ferroelectric t-PbZr0.5Ti0.5O3(001) (P4mm) between (001)-oriented vanadium plates with no voltage across them, 17 cation planes thick, ending in PbO, ordered alloy, bcc V strained to fit the film, single domain | RPBE on r2SCAN+rVV10 geometries (remark: the same calculation in r2SCAN+rVV10 missed its lab check; the electrode is strained by up to 5.3%; an interface reacted; includes any change in the interface's bonding) | Φn(P away from electrode) − Φn(P toward electrode): 0.35 eV
Pt(111)/w-Al0.67Sc0.33N(0001)/Pt(111) capacitor in short circuit, 8 cation planes thick, ordered alloy with zigzag chains of the rarer cation, fcc Pt strained to fit the film, abrupt single-domain model, with Mo in place of the metal of the electrode's first plane at its top interface, at the bottom electrode | RPBE on r2SCAN+rVV10 geometries (remark: the same calculation in r2SCAN+rVV10 missed its lab check; an electrode reconstructed; includes any change in the interface's bonding) | Φn(P away from electrode) − Φn(P toward electrode): -0.45 eV
orthorhombic (Pca2_1) Hf0.5Zr0.5O2(111) ferroelectric capacitor with Ru(0001) electrodes at zero bias, 6 cation planes thick, ordered alloy, hcp Ru strained to fit the film, abrupt single-domain model, polarization counted from cubic fluorite, with Hf in place of all the outermost cations at its top interface, at the top electrode | PBEsol with a finer k-mesh on r2SCAN+rVV10 geometries (remark: the same calculation in r2SCAN+rVV10 missed its lab check; includes any change in the interface's bonding) | Φn(P away from electrode) − Φn(P toward electrode): -0.15 eV
a shorted capacitor of polar (Pca21) HfO2 (111) between V(111) electrodes, 6 cation planes thick, bcc V strained to fit the film, abrupt single-domain model, polarization counted from cubic fluorite | PBEsol on r2SCAN+rVV10 geometries (remark: the same calculation in r2SCAN+rVV10 missed its lab check; an electrode reconstructed; includes any change in the interface's bonding) | Φn(P away from electrode) − Φn(P toward electrode): -0.15 eV